Calculated properties

HSE12s run on Ag (Im-3m), +2.4% uniaxial strain along [001] finished: calculated band gap = 0.00 eV [experimental value: unstrained Ag (phase not stated): band gap 0 eV (a metal, no gap)]